Simulation summary

Crystal & Space group & Case & Functional & Remark & Surface energy γ [J/m2] \\
\hline
HfMoGe & Pnma & (001) surface & r2SCAN+rVV10 & - & 2.6 \\
ReTa2B2(221) & P4/mbm & - & r²SCAN & - & 3.5 \\
Ru2Y2O7(111) & Fd-3m & - & r²SCAN & may be polar & 1.3 \\
BiHoS3(11-20) & R3c & - & r²SCAN & - & 0.6 \\
Sc2Sr2O5(001) & Cmce & - & r²SCAN & - & 0.8 \\
Zn2Ta3N(210) & P4_132 & - & r²SCAN & - & 2.7 \\
ordered In1.5Ga0.5O3(111) & Ia-3 & - & r²SCAN & - & 1.0 \\
HgCrO4 & Cmcm & (111) surface, no spin & r2SCAN+rVV10 & - & 0.5 \\
Hg2La(10-11) & P6/mmm & - & r²SCAN & - & 0.7 \\
Cu2MgGeTeSe3 & Cm & (10-1) surface & r²SCAN & may be polar & 0.5 \\
Ga2InY2(211) & P4/mbm & - & r²SCAN & - & 1.2 \\
Sc4SbTe3(10-11) & P6_3/mmc & - & r2SCAN+rVV10 & - & 0.9 \\
ZnAg3La2(31-2) & Cm & - & r²SCAN & - & 0.9 \\
MgBi4S7(31-1) & Cm & - & r2SCAN+rVV10 & - & 0.5 \\
Sc3SiN2(10-10) & P6_3/mmc & - & r²SCAN & - & 1.4 \\
N2S3O(131) & Cc & - & r2SCAN+rVV10 & - & 0.2 \\
NbSbO5(110) & C2/c & - & r2SCAN+rVV10 & - & 1.1 \\
Sc5O2 & C2/c & (510) surface & r²SCAN & - & 1.2 \\
Cs3O(10-10) & P6_3/mcm & - & r2SCAN+rVV10 & - & 0.1 \\
Zr4SiC2(10-10) & P6_3/mmc & - & r²SCAN & - & 1.9 \\
Sr2In2SnS7 & P21/m & (001) surface & r2SCAN+rVV10 & perhaps lowered by a distortion & 0.7 \\
Mg(IO3)2·H2O & P21/c & (010) surface & r²SCAN & - & 0.4 \\
CdBeS2 & Pna21 & (320) surface & PBEsol & - & 0.5 \\
Fe3Sc2Si(10-12) & P6_3/mmc & - & r²SCAN & - & 2.0 \\